Calculated properties

F$_{4}$Nb$_{3}$O$_{8}$Sb in Pmm2 by HSEsol => calculated band gap 3.47 eV